| Crystal | Space group | System | Method | Result |
|---|---|---|---|---|
| Sr2Au3Zn4Al | C222 | Ga-on-Au substitution (Ga(Au)) (5-fold site), 1/9 substitution | optB88-vdW | density of states N(E) averaged over approximately EF ± 0.4 eV 0.443 states/eV per atom |
| W2N3 | P63/mmc | F substituting for N (6-fold site), 16.7% F | optB88-vdW | density of states N(E) averaged over approximately EF ± 0.4 eV 0.484 states/eV per atom |
| Hf2Zr2FeNiAs2 | Pm | - | GGA-PBEsol | density of states N(E) averaged over approximately EF ± 0.4 eV 0.758 states/eV per atom; E_mix (ref. Zr4FeNiAs2 and Hf4FeNiAs2, both Pm) 0.140 meV atom⁻¹ |
| platinum sesquisulfide | R-3m | Rh-on-Pt substitution (Rh(Pt)) (3-fold site), 1/12 substitution | LDA | density of states N(E) averaged over approximately EF ± 0.4 eV 0.259 states/eV per atom |
| MoCr4Ir | F-43m | - | vdW-DF-C09 | density of states N(E) averaged over approximately EF ± 0.4 eV 0.969 states/eV per atom |
| Hf3Zr4TiN8 | R-3m | B substituting for N (next to 3 Hf and 3 Zr), 1 in 16 | r²SCAN | density of states N(E) averaged over approximately EF ± 0.4 eV 0.328 states/eV per atom |
| ZrTi6Sn3Si | R3m | - | GGA-PBEsol | density of states N(E) averaged over approximately EF ± 0.4 eV 0.949 states/eV per atom; E_mix (ref. ZrTi6Sn4 and ZrTi6Si4, both R-3m) -11.55 meV atom⁻¹ |
| Ti2Rh3Cu | P-3m1 | neutral Rh monovacancy (V(Rh)) (next to 3 Cu, 6 Rh and 5 Ti), supercell size: 36 atoms | r²SCAN | density of states N(E) averaged over approximately EF ± 0.4 eV 0.428 states/eV per atom |
| tungsten hemiboride | I4/mcm | Fe-on-W substitution (Fe(W)), with 25% iron | r²SCAN | density of states N(E) averaged over approximately EF ± 0.4 eV 0.497 states/eV per atom; spin polarisation in the vicinity of the Fermi level -15.77 %; cell spin magnetic moment 1.899 μB; largest on-site spin moment 2.253 μB |
| L12 NbRu3 | Pm-3m | - | MS-B86bl | density of states N(E) averaged over approximately EF ± 0.4 eV 1.084 states/eV per atom |
| Pt6S7O | R32 | - | r²SCAN | density of states N(E) averaged over approximately EF ± 0.4 eV 0.948 states/eV per atom |
| Sc3C2 | P-3m1 | neutral C monovacancy (V(C)), supercell size: 35 atoms | HSE06 | density of states N(E) averaged over approximately EF ± 0.4 eV 0.304 states/eV per atom |
| Ru2NiCu | P4/mmm | Li-on-Cu substitution (Li(Cu)), 1/9 substitution | HSE06 | density of states N(E) averaged over approximately EF ± 0.4 eV 0.770 states/eV per atom |
| Bi2Te3-type indium sesquitelluride | - | P-on-In substitution (P(In)), 1/14 substitution | r2SCAN+rVV10 | density of states N(E) averaged over approximately EF ± 0.4 eV 0.135 states/eV per atom |
| orthorhombic SrCuO2 | - | Nb-on-Cu substitution (Nb(Cu)), 1/8 substitution | HISS | density of states N(E) averaged over approximately EF ± 0.4 eV 0.077 states/eV per atom |
| HfRh4Ga3 | P4/mmm | Si-on-Ga substitution (Si(Ga)) (site 2 of 3), 1/12 substitution | r²SCAN | density of states N(E) averaged over approximately EF ± 0.4 eV 0.358 states/eV per atom |
| Ta2Ru3In | P4/mmm | - | rev-vdW-DF2 | density of states N(E) averaged over approximately EF ± 0.4 eV 0.802 states/eV per atom |
| MgNi2Pd2Ag4 | Immm | - | WC | density of states N(E) averaged over approximately EF ± 0.4 eV 0.975 states/eV per atom |
| MgRh2NiC | P4/mmm | - | HSE03 | density of states N(E) averaged over approximately EF ± 0.4 eV 0.187 states/eV per atom |
| La3PtSi3 | P-1 | neutral Kr interstitial, 28-atom cell | HSE06 | density of states N(E) averaged over approximately EF ± 0.4 eV 0.415 states/eV per atom |
| PdNb2S6 | C2/m | W-on-Nb substitution (W(Nb)), 1/6 substitution | r2SCAN+D3(BJ) | density of states N(E) averaged over approximately EF ± 0.4 eV 0.171 states/eV per atom |
| PdSe2 | Pa-3 | Mg substituting for Pd, 1 in 8 | HSE06 | density of states N(E) averaged over approximately EF ± 0.4 eV 0.412 states/eV per atom |
| YNiSi | I41md | - | GGA-PBEsol | density of states N(E) averaged over approximately EF ± 0.4 eV 0.722 states/eV per atom |
| KNp2Se6 | Immm | Cs-on-K substitution (Cs(K)), 1/4 substitution | GGA-PBEsol | density of states N(E) averaged over approximately EF ± 0.4 eV 1.365 states/eV per atom; spin polarisation in the vicinity of the Fermi level 93.06 %; cell spin magnetic moment 25.65 μB; largest on-site spin moment 3.136 μB |